r²SCAN-D4//ωB97X-D3(BJ) run on reaction of Ti(NH2)2Cl2 with NH3 to form Ti(NH2)3Cl and HCl in the gas phase (remark: the same calculation in ωB97M-V missed its lab check on transition metals' reaction enthalpies) finished: reaction enthalpy at 298 K = 83.4 kJ/mol
PW6B95-D3(BJ)//ωB97X-D3(BJ) run on gas-phase reaction Mo(cyclo[CH2CHCHCHCHCHCH])(CO)2 + Si(OH)(OSiH3)3 → MoH(OSi(OSiH3)3)(cyclo[CH2CHCHCHCHCHCH])(CO)2, second reactant: a molecular model of a lone silanol; surface modeled: silica (remark: not checked against measurements; the path may end in a higher isomer of the product) finished: reaction enthalpy at 298 K = -83.0 kJ/mol
ωB97M-V//ωB97X-D3(BJ) run on the gas-phase silylation W(CH3)6 + Si2H6 → W(SiH3)(CH3)5 + SiH3CH3 (remark: not checked against measurements) finished: reaction enthalpy at 298 K = -60.9 kJ/mol, Gibbs energy of reaction at 100 °C and 1 bar = -62.8 kJ/mol, Gibbs energy of reaction at 200 °C and 1 bar = -63.2 kJ/mol, Gibbs energy of reaction at 300 °C and 1 bar = -63.5 kJ/mol, Gibbs energy of reaction at 400 °C and 1 bar = -63.8 kJ/mol
CCSD(T)//ωB97X-D3(BJ) run on gas-phase formation of Ti(CH3)Br3 and Ga(CH3)2Br from TiBr4 and Ga(CH3)3 via ligand exchange (remark: not checked against measurements) finished: reaction enthalpy at 298 K = 5.5 kJ/mol
r²SCAN-D4//ωB97X-D3(BJ) run on gas-phase ligand metathesis Ta(N(CH3)2)5 + BH3 → TaH(N(CH3)2)4 + BH2N(CH3)2 (remark: not checked against measurements) finished: reaction enthalpy at 298 K = -103.4 kJ/mol
r²SCAN-D4//ωB97X-D3(BJ) run on abstraction reaction IrH(PF3)4 + H → Ir(PF3)4 + H2 in the gas phase (remark: the same calculation in ωB97M-V missed its lab check on transition metals' reaction enthalpies; strong spin-orbit coupling is left out) finished: reaction enthalpy at 298 K = -94.9 kJ/mol
PBE0-D3(BJ)//ωB97X-D3(BJ) run on the gas-phase ligand exchange ReCl5 + SiH2I2 → ReCl4I + SiH2ClI (remark: not checked against measurements; strong spin-orbit coupling is left out) finished: reaction enthalpy at 298 K = -27.2 kJ/mol
PW6B95-D3(BJ)//ωB97X-D3(BJ) run on gas-phase ligand exchange via proton transfer Al(CH3)2Cl + HN(CH3)2 → Al(N(CH3)2)(CH3)Cl + CH4 finished: reaction enthalpy at 298 K = -96.3 kJ/mol
PW6B95-D3(BJ)//ωB97X-D3(BJ) run on gas-phase formation of BBr2Cl and SiBrCl3 from BBr3 and SiCl4 via ligand exchange (remark: not checked against measurements) finished: reaction enthalpy at 298 K = -4.6 kJ/mol
r²SCAN-D4//ωB97X-D3(BJ) run on reaction of RhF6 with CH3SH to form Rh(CH3S)F5 and HF in the gas phase (remark: the same calculation in ωB97M-V missed its lab check on transition metals' reaction enthalpies; spin-contaminated; a ground state's spin is unsure; a species has a lower, rearranged form) finished: reaction enthalpy at 298 K = -149.9 kJ/mol
ωB97M-V//ωB97X-D3(BJ) run on gas-phase ligand-exchange reaction Sb(N(CH3)2)3 + AlH3 → SbH(N(CH3)2)2 + AlH2(N(CH3)2) (remark: not checked against measurements) finished: reaction enthalpy at 298 K = -83.8 kJ/mol, Gibbs energy of reaction at 100 °C and 1 bar = -93.3 kJ/mol, Gibbs energy of reaction at 200 °C and 1 bar = -96.3 kJ/mol, Gibbs energy of reaction at 300 °C and 1 bar = -99.4 kJ/mol, Gibbs energy of reaction at 400 °C and 1 bar = -102.5 kJ/mol
r²SCAN-D4//ωB97X-D3(BJ) run on gas-phase addition Mo((CH3)3CN)2(N(CH3)2)2 + SiH4 → MoH(SiH3NC(CH3)3)((CH3)3CN)(N(CH3)2)2 (remark: not checked against measurements) finished: reaction enthalpy at 298 K = 2.1 kJ/mol